According to r²SCAN+rVV10, a fully strained (unrelaxed in-plane) epitaxial Os layer on Rh(111) (3-monolayer film) (remark: the slab's magnetism may be an artefact) has a work function of 5.47 eV, a nearest-neighbor distance from the first layer to substrate Rh of 2.69 Å, a Bader charge per atom in the first layer of 0.02 e, a top-layer spin magnetic moment per atom (Hirshfeld, absolute value) of 0.00 μ_B and an Ed − EF of the surface layer of -1.79 eV.
At the PBEsol on rescaled r²SCAN geometries level, a freestanding 0.47 nm thick membrane with (10-10) surface orientation, made of Os (P6_3/mmc) (4 atomic layers thick, outermost Os layer on each side 0.79 Å from the subsurface layer before relaxation) (remark: this method missed its lab check on elements' work functions) shows a work function of 5.15 eV.
At the rev-vdW-DF2 level, atomic fluorine overlayer on the nickel (111) surface (slab cell with a surface area of 0.85 nm²) shows a work function Φ at 16.5 nm⁻² of 7.77 eV, an average net Bader charge on each adsorbate at 16.5 nm^-2 of -0.57 e, a work function Φ at 18.9 nm⁻² of 7.96 eV and an average net Bader charge on each adsorbate at 18.9 nm^-2 of -0.56 e.
According to r²SCAN+rVV10, a fully strained (unrelaxed in-plane) epitaxial Rh layer on Ir(110) (2-monolayer film) has a work function of 4.56 eV, a nearest-neighbor distance from the first layer to substrate Ir of 2.72 Å, a Bader charge per atom in the first layer of 0.05 e, a top-layer spin magnetic moment per atom (Hirshfeld, absolute value) of 0.75 μ_B and an Ed − EF of the surface layer of -1.83 eV.